Simulation summary

PBE0@PBE predicts that a (10-10) film of CdTe (about 12 Å thick, with Se for the outermost Te) has an electron affinity of 4.0 eV.